W2Si (P-31m, #162), -2% biaxial strain in the (0001) plane / DFT (r2SCAN) / density of states within about 0.2 eV of the Fermi level: 0.382 states/eV per atom / energy relative to the unstrained cell: 7.122 meV/atom / mean in-plane stress, positive in tension: -2.807 GPa